Computed values

TPSSh predicts that Mg₄MnCd₃S₄Te₄ in Cm (+4.5% strain along the [010] axis, no transverse cell relaxation) has a largest spin moment on one atom of 4.466 μB.

HSE06 hybrid DFT gives UFeS₃ in Cmcm (remark: doubtful: it relaxed to a cell whose proportions differ from the given one's by over 8%) a largest spin moment on one atom of 3.520 μB.

HSE06 hybrid DFT gives CsCrTe2 in R3m (at 2 GPa) a largest spin moment on one atom of 3.311 μB.

optB88-vdW predicts that CrPt2In in P4/mmm has a largest spin moment on one atom of 3.527 μB.